First-principles data

When a sheet of CrCl3 is calculated with PBE, the ionization energy is 6.69 eV.
When the (0001) surface of β-Si3N4 (space group P63/m) (4.4 Å film) is calculated with PBE, the ionization energy is 5.83 eV.
As measured, CsCl (Pm-3m) has an ionisation energy of 7.71 eV (photoelectric threshold). We ran LDA on the (001) surface of rock-salt CsCl (space group Fm-3m) (6.9 Å film) and found that its ionization energy is 5.89 eV.
When the (11-20) surface of SnSi2Ge3 (space group P3m1) (8.1 Å film, hydrogen-capped) is calculated with PBE, the ionization energy is 4.44 eV.